Simulation summary

Mo bulk self-diffusion | PBEsol (remark: the same calculation in r2SCAN missed its lab check) | migration barrier of the Mo vacancy: 1.24 eV | migration barrier of the Mo self-interstitial: 0.05 eV